{"compound": "In4SbP3", "space_group": "P-43m", "method": "DFT-r2SCAN", "Poisson's ratio (Hill average)": 0.286, "Vickers hardness (empirical estimate) [GPa]": 4.612, "longitudinal speed of sound in a polycrystal [km/s]": 4.502, "transverse speed of sound in a polycrystal [km/s]": 2.464, "elastic Debye temperature [K]": 270.0}